{"compound": "Bi2O2Se", "space_group": "#139", "method": "r²SCAN+rVV10", "crystal elongation from the Wulff construction": 1, "flatness of the equilibrium crystal shape": 1.07, "Wulff area fraction of the main facet family [%]": 31, "average surface energy γ_avg of the Wulff particle [J/m2]": 0.676, "formation energy of a 5 nm nanoparticle [eV atom⁻¹]": -1.020, "equilibrium crystal shape (ECS) sphericity Ψ": 0.97}